Computed values

α-quartz (SiO2) (0001) with 9.7 geminal silanols per nm² and 2.8 per nm² of added HCl, one impact of a neutral 25 eV Ar atom, incident along the normal, on a line that passes 1.88 Å from Cl 2.1 Å above the top and 0.48 Å from H 0.6 Å above the top, slab at 0 K, at the moment of the greatest force on the projectile; r²SCAN+rVV10 on r²SCAN geometries (remark: not checked against measurements; one trajectory, not a mean); system potential energy measured from that of the unperturbed target and the free projectile 7.58 eV
TaI* → Ta* + I* on Al-terminated Al3Ta(110) with 17.2 Al/nm² preadsorbed, 1.4 nm² cell; RPBE//rev-vdW-DF2 (remark: this method puts whole depositions too far uphill; the surface itself rearranges; an adsorbed state may be short-lived); ΔE_rxn (species adsorbed separately) 0.91 eV
monoclinic ZrO2 [P21/c], Ir on Zr's site, charge 0, spin 1/2, about C1 symmetry, nucleus: O with 1 Ir at 1.98 Å and 2 Zr at 2.08 to 2.11 Å, 1.98 Å from the atom with the most spin; HSE06; ¹⁷O isotropic hyperfine coupling constant -2.10 MHz; ¹⁷O dipolar hyperfine coupling T (A∥ = a_iso + 2T) -4.51 MHz; eQV_zz/h at the ¹⁷O nucleus -5.52 MHz; η_EFG 0.54; net spin within the atom's Voronoi cell 0.018 electrons; site-projected net spin of p character (PAW sphere) 0.010 electrons
aqueous cleavage of the Si-Ge bond of Si(OH)-Ge at a corner of a ten-atom cage cut from silicon and capped with H, as on a (111) face, with Si elsewhere (a cluster model of SiGe) by OH⁻, 3 further explicit waters, etchant at 1 mol/L, an alternative to the lowest path found, associative path; LC-ωPBE-D3(BJ)/SMD//B3LYP-D4 (remark: this method missed its lab check; ωB97M-V's barriers for Ge and SiGe are far above those from measured etch rates); ΔG‡ at 25 °C (maximum rise in G from the reactants or any prior minimum) 65.8 kJ mol⁻¹
ordered Hf0.5Zr0.5O2 [Pc], tantalum-on-hafnium substitution complexed with a hydrogen interstitial defect, polar orthorhombic phase, Hf and Zr in alternate (001) planes, charge -2, atom: Hf with 7 O at 2.07 to 2.33 Å and 1 H at 2.11 Å, 2.1 Å from the defect; r²SCAN ΔSCF (remark: such values missed their lab check, which had only other elements; the frozen core may make Hf's shifts 10 to 20% too large); Hf 4f core-electron binding energy shift (ΔCEBE) relative to the pristine lattice -0.69 eV; initial-state contribution to the Hf 4f core-level shift relative to the perfect crystal -0.29 eV; core-hole screening component of the hafnium 4f XPS chemical shift vs. the defect-free crystal -0.40 eV
an O vacancy with added NH near the interface of monoclinic HfO2(001) on amorphous SiO2, 2.0 Å into the amorphous SiO2 from interface 1; HSE06 (remark: one site in one model); total spin magnetic moment (q = 0) 0.00 Bohr magnetons
amorphous indium gallium zinc oxide with an atomic ratio of In:Ga:Zn = 1:4:1, Ga atom (neighbours O at 1.85, 1.86, 1.89 and 1.93 Å; nearest metal Ga at 2.87 Å; 2.38 Å from the defect) at interstitial H (charge +1; as a hydroxyl; nearest metals Ga at 2.4 Å, Ga at 2.6 Å, In at 2.6 Å, Zn at 2.8 Å and In at 3.3 Å); HSE06 ΔSCF on r²SCAN geometries (remark: not checked against measurements; a learned potential made the glass; includes a lasting rearrangement of the glass; without the cell's charged background, about 0.2 eV higher per unit of positive charge); Ga 2p core-level shift (CLS) from the mean Ga binding energy in the pristine film 0.40 eV
hexagonal La2O3 [P-3m1], Hf on La's site next to interstitial O, charge +2, spin 1/2, about C1 symmetry, nucleus: O with 1 O at 1.44 Å, 1 Hf at 2.27 Å and 3 La at 2.46 to 3.14 Å, part of the defect, 4.08 Å from the atom with the most spin; r²SCAN on HSE06 geometries; eQV_zz/h at the ¹⁷O nucleus -17.5 MHz; net spin within the atom's Voronoi cell 0.007 electrons
hydroxylated α-Al2O3(0001) (15.3 bridging OH/nm²), band of the O-H stretch of hydrogen-bonded OH bonded to two Al (the higher in wavenumber of 2 such; one mode per cell) at the reacting site after the step O-H* + SiPh(OMe)3 → O-SiPh(OMe)2* + MeOH, 1.4 nm² cell; rev-vdW-DF2 (remark: such values missed their lab check in r2SCAN+rVV10; the product may have lower forms); ν̃_harm 3626 cm⁻¹
Li+Ta co-substituted GaN in the zinc blende structure (cation site fractions: Li 16.7%, Ta 16.7%), stress-free, one quasi-random Ga32Li8Ta8N48 cell; HSE06 on r²SCAN+rVV10 geometries (remark: not checked against measurements); energy above the wurtzite phase -21.5 meV per formula unit
a free-standing (001) film of 6 cation layers cut from monoclinic (P21/c) HfO2, 2×1 cell, bare, doped with 1 Ca for Hf and 1 O vacancy per 53 Å² cell, dopants in the middle layers; r²SCAN+rVV10 (remark: not checked against measurements); doping energy per Ca atom, rock-salt CaO source and m-HfO2 sink 1.791 eV per Ca; size of the change in the vacuum-level discontinuity caused by doping 0.28 eV
amorphous indium gallium zinc oxide with an atomic ratio of In:Ga:Zn = 2:1:3, In atom (with a share of the trapped electrons; neighbours O at 2.07, 2.11, 2.21 and 2.64 Å; nearest metal In at 2.74 Å; 3.52 Å from the defect) at interstitial H (charge -1; as a hydroxyl; nearest metals Zn at 2.4 Å, Zn at 2.5 Å, Ga at 2.5 Å, In at 2.8 Å and Ga at 3.0 Å); r²SCAN (remark: not checked against measurements; a learned potential made the glass; metals trap two of the electrons, and in HSE06 such forms are almost never as stable as charge +1; includes a lasting rearrangement of the glass; without the cell's charged background, about 0.2 eV higher per unit of positive charge; with the core hole its sign may differ); initial-state In 1s binding energy relative to the average for indium in the defect-free film 0.42 eV; initial-state In 1s core-level binding energy shift relative to the same atom in the defect-free structure 0.26 eV
rutile SnO2 [P42/mnm], oxygen vacancy defect, net spin 1 μB at charge +1 and 0 μB at charge 0; HISS + one-dimensional multiphonon theory with HSE06 coupling (remark: near or past the s-wave limit, so it only shows fast capture; such values missed their lab check badly, and real capture can be far faster); direct nonradiative multiphonon electron capture cross section at T = 300 K, initial charge state +1 3.3e-12 cm²
the reaction Ir(MeCp)(chd)* → Ir(chd)* + (MeCp)* on Ir(211) precovered with 5.5 H per nm², 1.82 nm² cell, chd: 1,3-cyclohexadiene; r²SCAN+rVV10//rev-vdW-DF2 (remark: the same calculation in rev-vdW-DF2 missed its lab check on clean surfaces' barriers); transition-state energy relative to the gas-phase reactant -4.08 eV
cubic BAs, manganese interstitial defect, in the lowest form on its migration path; HSE06 (remark: not checked against measurements); P_min (q = 0), lowest principal value of the elastic dipole tensor Pij (P > 0 for expansion) 8.5 eV; second-largest principal component of the elastic dipole tensor for charge state 0 (positive if the defect expands the lattice) 8.5 eV; largest principal value of the elastic dipole tensor in charge state 0 (positive for lattice expansion) 12.7 eV
adsorbate-free Co(0001), reaction NMe2* → MeN=CH2* + H* (ligand's decomposition on a metal; following HNMe2 → NMe2* + H), 0.84 nm² cell; r²SCAN+rVV10; ZPE correction to Ea -0.15 eV; zero-point correction to ΔE_rxn -0.13 eV
InSb (F-43m) with Si on 6.25% of the In sites (9.0×10²⁰ cm⁻³), periodic array of neutral dopants, at the undoped r2SCAN+rVV10 lattice, no spin-orbit coupling; HSE06 on r²SCAN geometries (remark: not checked against measurements); height of the Fermi level above the conduction band bottom for rigid-band doping of the pure crystal to the same free-electron density 1.124 eV; rigid-band DOS at EF of the host at the same n-type carrier concentration 3.9e+21 per eV per cm³
a-GeSe, one H2O molecule, at one cell's lowest site, centred 2.92 Å from the nearest atom of the undisturbed glass, closest contact H to Se 2.56 Å; PBE0-D3(BJ) on r²SCAN+rVV10 geometries (remark: not checked against measurements; a learned potential made the glass); dissolution energy (referenced to the free gas, negative if favorable) -0.49 eV
H/Si(110) at a coverage of one H on every top-layer Si atom, etch step (*Si)(*SiH)2Si• + Cl2(g) → (*Si)(*SiH)2SiCl + Cl(g) (the dangling bond taking Cl from Cl2), 1.25 nm² cell; r²SCAN+rVV10 (remark: its k-points omit Γ, so the gap may be too wide); vacuum-referenced highest occupied eigenvalue of the slab prior to the step -5.07 eV; E_LUMO − E_vac of the slab before reaction -3.87 eV
clean TiO2-terminated (001) surface of tetragonal SrTiO3, etch step *TiBr + HBr(g) → *TiBr-Br + H (on 1 O) (HBr splitting its H-Br bond; once the site has reacted with 1 HBr), 1.21 nm² cell; rev-vdW-DF2//r²SCAN+rVV10 (remark: not checked against measurements); binding energy of the reactant on the surface before reaction (negative if bound) -0.47 eV
zinc-blende Ge0.5Si0.5, boron interstitial defect, ordered model, charge +1; PBEsol (partly with r²SCAN force constants) + T-matrix (remark: not checked against measurements; from a small supercell, whose images affect the defect strongly; the real, disordered material conducts heat much less well); lowest phonon scattering resonance frequency (sharp or broad) from phase-shift analysis 4.4 THz
monoclinic HfO2 [P21/c], scandium-on-hafnium substitution complexed with a silicon-on-hafnium substitution, charge -1, atom: Sc with 7 O at 2.03 to 2.28 Å, part of the defect; PBEsol ΔSCF on r²SCAN geometries (remark: such values missed their lab check, which had only other elements); Sc 2p binding energy minus that of scandium substituting for hafnium in charge state -1 0.24 eV
SiO2 on Si(111), Si atom (bonded to 1 H at 1.70 Å and 4 Si at 2.33 to 2.53 Å; bonded to the added H; 7.9 Å into the Si from the interface) at interstitial H (charge -1; 8.5 Å into the Si from the interface) in a stack; r²SCAN ΔSCF on HSE06 geometries (remark: atoms' shifts narrowly missed their lab check; one small model of the interface; the frozen core made Si's shifts 12% too large in test molecules); ΔBE(Si 2p) vs. the interior mean of defect-free Si -0.52 eV
Ta5N6 [P63/mcm], interstitial vanadium diffusion; r²SCAN; q_Bader(V) at the transition state 1.41 e; magnetic moment of V at the transition state 1.77 Bohr magnetons; transition-state relaxation volume 12.0 Å^3; d_min(V-N) at the TS 1.86 Å
an extra Bi atom in amorphous Ru50Zr50, relaxed from the largest voids, mean over sites; RPBE on r²SCAN geometries (remark: the same calculation in r2SCAN missed its lab check; a learned potential made the glass; single hops understate the barrier to diffusion); activation energy of the lowest-barrier elementary jump 1.21 eV
prereaction complex for gas-phase formation of Ta(NH2)3Cl2 and CH4 from Ta(CH3)(NH2)2Cl2 and NH3 by protonolysis, singlet; ωB97M-V//ωB97X-D3(BJ) (remark: not checked against measurements); 298 K enthalpy referenced to the isolated reactants -83.0 kJ mol⁻¹
elementary step SiBr2* → SiBr* + Br* on the Si-terminated (10-12) surface of NbSi2 at a preadsorbed Si coverage of 15.6 nm⁻², 1.53 nm² cell; RPBE//rev-vdW-DF2 (remark: the surface itself rearranges; the layer rearranges into a lower form than its reference; an adsorbed state may be short-lived; the layer has a lower arrangement that the search missed; the layer is metastable); reverse barrier height, Eb,rev, from products at infinite separation on the surface 0.90 eV
Si substituting for Co at the coincidence interface of B20 CoSi(001) with TiN(001), substituting on the most open Co site, one antisite atom per 0.77 nm², matched at 4:9 surface cells, rotated by 0°, TiN strained by -2.4% and -2.4%; r²SCAN (remark: not checked against measurements; an idealized interface, with no sites tried inside the TiN; r2SCAN probably overstates its magnetism; the host has moments that may be an artifact; the interface was relaxed in a higher electronic state; the antisite atom relaxes over 1 Å off that site); energy change on moving the solute from a substitutional site in bulk CoSi to the segregation site -1.35 eV
adsorbate-free rutile-type TiO2(110), ordered monolayer of the thiol C6H5F9S (R-SH → RS* + H*, R = 1H,1H,2H,2H-perfluorohexyl, H* on a surface anion), 2.61 molecules per nm², 1 per cell; rev-vdW-DF2 (remark: sensitive to the slab's thickness); tail gauche bond count 0 per cell; average number of molecule–surface bonds 1 per molecule; S(molecule)–Ti(surface) bond length 2.40 Å
HCOO adsorbed on Rh(111) precovered with 1.9 (EtCp) per nm², 1.57 nm² cell; RPBE//rev-vdW-DF2 (remark: the same calculation in rev-vdW-DF2 missed its lab check on clean surfaces; the clean surface's cell may differ in width); ΔΔE_ads vs. clean surface (positive = weaker binding) -0.03 eV
CH3CHO on Al/Ru-terminated RuAl(110); detailed balance with unit sticking on RPBE//rev-vdW-DF2 (remark: the same calculation in rev-vdW-DF2 missed its lab check on binding energies); log10 k_des(200 °C) in s⁻¹ 12.2; log10 k_des(300 °C) in s⁻¹ 13.1; log10 k_des(400 °C) in s⁻¹ 13.8
the reaction Ni(tmeda)Cl2* → NiCl2* + tmeda* on Ni/Si-terminated NiSi(111) precovered with 2.6 H per nm², 1.54 nm² cell, tmeda: tetramethylethylenediamine; harmonic transition-state theory on optB88-vdW//rev-vdW-DF2 (remark: the same calculation in rev-vdW-DF2 missed its lab check on clean surfaces' barriers; an adsorbed state may be short-lived; the path may rise further; only an estimate, as no saddle converged; may be too fast, as any rise to the separated fragments isn't counted); decadic logarithm of the forward rate coefficient in s⁻¹ at 200 °C 9.4; decadic logarithm of the forward rate coefficient in s⁻¹ at 300 °C 9.9; decadic logarithm of the forward rate coefficient in s⁻¹ at 400 °C 10.3